According to DFT-PBEsol, YGa3 (space group Pm-3m) has a Poisson's ratio (Hill) of 0.255, a polycrystalline longitudinal sound velocity of 4.529 km s⁻¹, a S-wave velocity of the polycrystalline material of 2.597 km s⁻¹ and an elastic Debye temperature θD of 323.7 K.